DFT-LDA run on PdCoO2 delafossite, (11-20) surface, 5.6 Å film finished: mean distance to the nearest neighbour = 1.853 Å, distance between the film's outermost nuclei = 4.123 Å, shortest distance between two atoms = 1.805 Å
GGA-PBEsol run on rhombohedral InGaNSb (space group R3m, rhombohedral), (11-20) surface, 5.8 Å film finished: mean distance to the nearest neighbour = 2.134 Å, distance between the film's outermost nuclei = 4.890 Å, shortest distance between two atoms = 1.848 Å
GGA-PBEsol run on ZnF2, (001)-oriented slab, about 8 Å thick, with Hg for the outermost Zn finished: mean distance to the nearest neighbour = 1.991 Å, height between the outermost atoms = 6.799 Å, distance from a replaced site to the nearest atom of the rest of the film = 2.040 Å
GGA-PBE run on hexagonal MoP, (11-20) surface, 9.7 Å film finished: mean distance to the nearest neighbour = 2.426 Å, distance between the film's outermost nuclei = 8.396 Å, shortest distance between two atoms = 2.376 Å
GGA-PBEsol run on Zr4S4TeSe3, sheet finished: mean distance to the nearest neighbour = 2.591 Å, height between the outermost atoms = 3.495 Å, lattice constant a = 7.413 Å, lattice constant b = 12.82 Å, mean distance from Se to its 3 nearest neighbours = 2.685 Å, mean distance from Te to its 3 nearest neighbours = 2.904 Å
GGA-PBEsol run on rhombohedral VSiC2 (space group R3m, rhombohedral), (11-20) surface, 9.2 Å film finished: mean distance to the nearest neighbour = 1.861 Å, distance between the film's outermost nuclei = 7.763 Å, shortest distance between two atoms = 1.796 Å
GGA-PBEsol run on NiCu (space group C2/m), (100) surface, 8.1 Å film finished: mean distance to the nearest neighbour = 2.431 Å, distance between the film's outermost nuclei = 6.154 Å, shortest distance between two atoms = 2.397 Å
DFT-LDA run on TaNSe (space group P21/c), (010) surface, 8.6 Å film finished: mean distance to the nearest neighbour = 2.169 Å, distance between the film's outermost nuclei = 8.644 Å, shortest distance between two atoms = 1.869 Å
GGA-PBEsol run on trigonal InGaAlP3 (space group P3m1, trigonal), (11-20) surface, 4.0 Å film finished: mean distance to the nearest neighbour = 2.329 Å, distance between the film's outermost nuclei = 2.686 Å, shortest distance between two atoms = 2.284 Å
r²SCAN run on tetragonal YPaO4 (space group I41/amd, tetragonal), (1 1 0) surface, 7.5 Å film finished: mean distance to the nearest neighbour = 2.186 Å, distance between the film's outermost nuclei = 5.751 Å, shortest distance between two atoms = 2.132 Å
GGA-PBE run on LiNbO3-type MgSiO3, (11-20) surface, 9.8 Å film finished: mean distance to the nearest neighbour = 1.745 Å, distance between the film's outermost nuclei = 9.275 Å, shortest distance between two atoms = 1.607 Å
GGA-PBEsol run on monoclinic PtNiAl2 (space group P21, monoclinic), (1 0 0) surface, 9.5 Å film finished: mean distance to the nearest neighbour = 2.453 Å, distance between the film's outermost nuclei = 7.728 Å, shortest distance between two atoms = 2.413 Å